LiZrIrSi (F-43m)
functional: HSE06
elastic constant C44: 108.4 GPa
Poisson's ratio (Hill average): 0.289
longitudinal speed of sound in a polycrystal: 5.686 km/s
transverse speed of sound in a polycrystal: 3.097 km/s
elastic Debye temperature: 420.6 K